DFT results

## Mo₂Nb₂V₃ [R3̄m], (0001)-oriented surface, 12.5-Å-thick slab
PBEsol results
vacuum work function: 3.95 eV

## L12 NbRh₃, (311)-oriented surface, 4.6-Å-thick slab
r²SCAN+rVV10 results
vacuum work function: 4.44 eV

## Au₂ScY₂ [P4/mbm], (101)-oriented surface, 11.8-Å-thick slab
r²SCAN+SOC results
vacuum work function: 3.23 eV

## Fe6Co5Ni, (10-10) film, about 10 Å thick ({211} on the underlying cubic axes), with Mo for the outermost Fe
PBEsol results
remark: doubtful: the cells may differ in a second way, such as a distortion that only some of them made, so their differences needn't come from the stated change
vacuum work function: 4.32 eV

## Sb₅SeY₆ [C2/m], (010)-oriented surface, 19.2-Å-thick slab
r²SCAN+SOC results
vacuum work function: 3.85 eV

## AgLa₂Mg₄Pt [Amm2], (110)-oriented surface, 5.8-Å-thick slab
r2SCAN results
vacuum work function: 3.43 eV

## Ag5Cu4 [Fmm2], (100) surface, 7.8 Å film
r²SCAN+SOC results
vacuum work function: 4.29 eV

## BRh₆Zn₅ [Immm], (001)-oriented surface, 18.4-Å-thick slab
r2SCAN results
vacuum work function: 4.71 eV